First-principles data

RPBE ΔSCF on r2SCAN+rVV10 geometries gives a surface Mo atom (bonded to 10 Mo, and to C, O and Co of the adsorbate; 0.1 Å above the adsorbate-free surface's top heavy atom) beside the adsorbed product of the step Co(C5H5)(CO)* → Co(C5H5)* + CO* (earlier: CoCp(CO)2 dissociates at its bond to CO) on clean Mo(110) surface (coverage 0.89 per nm²) (remark: its lab check passed, but had no case like this; the product may have lower forms) an EB(Mo 3d5/2) (EF = 0, calibrated to one experimental line) of 227.86 eV and a Mo 3d5/2 BE shift from the substrate signal of -0.03 eV.